Calculated properties

RPBE on rescaled PBEsol geometries gives a free-standing 1.13 nm thick (111) film of Pt (Fm-3m) (5 atomic layers) (remark: not checked against measurements) an excess energy with respect to bulk at 0 K of 0.223 eV/atom and an excess energy normalized by the nominal surface area at 0 K of 1.30 J m-2.

r²SCAN predicts that a freestanding [111]-oriented nanowire, 0.43 nm in diameter, of cubic Rh (Fm-3m, no. 225) (7 atoms per period) (remark: not checked against measurements; magnetic here, unlike the bulk, perhaps spuriously) has an excess energy with respect to bulk at 0 K of 2.160 eV/atom and an excess energy normalized by the nominal surface area at 0 K of 2.71 J m-2.

RPBE on rescaled r2SCAN geometries predicts that a self-supporting film (orientation (0001), thickness 1.71 nm) of hexagonal Ru (P63/mmc, no. 194) (8 monolayers) (remark: not checked against measurements) has an excess energy with respect to bulk at 0 K of 0.244 eV/atom and an excess energy normalized by the nominal surface area at 0 K of 2.41 J m-2.

r²SCAN gives a self-supporting film (orientation (111), thickness 1.08 nm) of cubic RhSi (P213, no. 198) (Rh-terminated upper face with the next Si layer 0.81 Å below the cut, dissimilar lower face, 16 atomic layers) (remark: not checked against measurements) an excess energy with respect to bulk at 0 K of 0.297 eV/atom and an excess energy normalized by the nominal surface area at 0 K of 2.01 J m-2.

r²SCAN predicts that a free-standing 0.46 nm thick (110) film of TiSi2 (Cmcm) (8 atomic layers, both faces Si-terminated and cut 0.40 Å above the next Si layer) (remark: not checked against measurements) has an E − E_bulk per atom (0 K, μ of excess atoms set to that of diamond-cubic Si) of 0.714 eV/atom and an excess energy per unit nominal surface area at 0 K with diamond-structure silicon as the reference for surplus atoms of 1.84 J m-2.

RPBE on rescaled r2SCAN geometries predicts that a freestanding [110]-oriented nanowire, 0.98 nm in diameter, of cubic TiN (Fm-3m, no. 225) (24 atoms/cell, cell formula Ti12N12) (remark: not checked against measurements) has an excess energy with respect to bulk at 0 K of 0.562 eV/atom and an excess energy normalized by the nominal surface area at 0 K of 2.29 J m-2.

RPBE on rescaled r2SCAN geometries predicts that a self-supporting film (orientation (100), thickness 1.9 nm) of cubic RuSi (Pm-3m, no. 221) (13-atomic-layer slab with two Si-terminated surfaces) (remark: not checked against measurements) has an E − E_bulk per atom (0 K, μ of excess atoms set to that of diamond-cubic Si) of 0.159 eV/atom and an excess energy per unit nominal surface area at 0 K with diamond-structure silicon as the reference for surplus atoms of 1.91 J m-2.

PBEsol on rescaled r2SCAN geometries gives a free-standing 0.94 nm diameter [111] nanowire of W (Im-3m) (12 atoms per repeat) (remark: not checked against measurements) an excess energy with respect to bulk at 0 K of 1.632 eV/atom and an excess energy normalized by the nominal surface area at 0 K of 3.90 J m-2.

RPBE on rescaled r2SCAN geometries gives a self-supporting film (orientation (100), thickness 1.24 nm) of cubic CoSi2 (Fm-3m, no. 225) (9-atomic-layer slab with two Si-terminated surfaces) (remark: not checked against measurements) an E − E_bulk per atom (0 K, μ of excess atoms set to that of diamond-cubic Si) of 0.210 eV/atom and an excess energy per unit nominal surface area at 0 K with diamond-structure silicon as the reference for surplus atoms of 1.63 J m-2.

r²SCAN predicts that a free-standing 0.99 nm diameter [111] nanowire of Cu (Fm-3m) (42 atoms per repeat) (remark: not checked against measurements) has an excess energy with respect to bulk at 0 K of 0.560 eV/atom and an excess energy normalized by the nominal surface area at 0 K of 1.95 J m-2.

RPBE on rescaled r2SCAN geometries predicts that a self-supporting film (orientation (110), thickness 2.26 nm) of tetragonal CuAl2 (I4/mcm, no. 140) (21 atomic layers, symmetric Al termination, as-cut d12 = 1.35 Å to the subsurface Al layer) (remark: not checked against measurements) has an energy ΔE above the bulk crystal at T = 0 K with Al metal as the reservoir for atoms in excess of stoichiometry of 0.080 eV/atom and a 0 K surface excess energy per nominal area with a metallic Al reservoir for off-stoichiometric atoms of 0.97 J m-2.

PBEsol on rescaled r2SCAN geometries gives a self-supporting film (orientation (110), thickness 1.3 nm) of cubic Al3Sc (Pm-3m, no. 221) (9-atomic-layer slab with two Al-terminated surfaces) (remark: not checked against measurements) an energy ΔE above the bulk crystal at T = 0 K with Al metal as the reservoir for atoms in excess of stoichiometry of 0.229 eV/atom and a 0 K surface excess energy per nominal area with a metallic Al reservoir for off-stoichiometric atoms of 1.41 J m-2.